Computed values

According to PBE+D3(BJ), WMo3S2Se6 (Cm) has a lattice constant a of 25.85 Å, a lattice constant b of 3.245 Å and a lattice constant c of 5.618 Å. According to PBEsol, vanadium incorporated on the titanium sublattice in delta-TiN (1 in 16) has a lattice constant a of 4.198 Å, a mean distance from the doped site to its 6 nearest neighbours of 2.093 Å and a change in volume per atom of -0.588 %. According to r2SCAN, InGaZnO4 (No. 160) has an energy of formation of -1.9 eV per atom. According to PBEsol, the (100) surface of MgAs2O6 (P42/mnm) (4.5 Å film) has an ionization potential of 8.4 eV.